Formula; Symmetry; System; Method; Remark; Result
Ca2Zr3O8; C2/m; point defect Zr_Ca; r2SCAN with HSE06 band edges; further charges may be stable; "trap level E_t − E_v (2+/1+) 4.55 eV; trap depth E_c − E_t (2+/1+) 0.85 eV"
alpha-molybdic anhydride; Pnma; point defect Sb_Mo; r2SCAN+rVV10 with HSE06 band edges; -; "trap level E_t − E_v (3+/2+) 0.38 eV; trap depth E_c − E_t (3+/2+) 2.90 eV; trap level E_t − E_v (2+/1+) 0.97 eV; trap depth E_c − E_t (2+/1+) 2.31 eV; trap level E_t − E_v (1+/0) 1.07 eV; trap depth E_c − E_t (1+/0) 2.21 eV"
La3CuO2S3; Pnma; point defect Mg_Cu; r2SCAN with HSE06 band edges; -; "trap level E_t − E_v (1+/0) 1.79 eV; trap depth E_c − E_t (1+/0) 0.03 eV"
Ga27As26N; P1; point defect N_Ga, site at 0.26 0.52 0.93, multiplicity 1, Wyckoff letter a; HSE06; further charges may be stable; "trap level E_t − E_v (1+/0) 0.34 eV; trap depth E_c − E_t (1+/0) 0.73 eV; trap level E_t − E_v (0/1−) 0.98 eV; trap depth E_c − E_t (0/1−) 0.09 eV; trap level E_t − E_v (1−/2−) 1.06 eV; trap depth E_c − E_t (1−/2−) 0.01 eV"
AgZnAlF6; P-31c; point defect Si_Al; DD-RSH-CAM; -; "trap level E_t − E_v (1+/1−) 7.02 eV; trap depth E_c − E_t (1+/1−) 1.67 eV"
Sc2S3 (discandium trisulfide); P-1; point defect H_i; HSE06; -; "trap level E_t − E_v (1+/1−) 1.94 eV; trap depth E_c − E_t (1+/1−) 0.29 eV"
zircon-type hafnium(IV) silicate; -; point defect La_Hf; PBE0; -; "trap level E_t − E_v (1+/0) 0.71 eV; trap level E_t − E_v (0/1−) 0.90 eV"
rhombohedral aluminium trifluoride; -; point defect Al_i; HSE06; further charges may be stable; "trap level E_t − E_v (3+/1+) 6.10 eV; trap depth E_c − E_t (3+/1+) 4.42 eV; trap level E_t − E_v (1+/1−) 9.45 eV; trap depth E_c − E_t (1+/1−) 1.07 eV"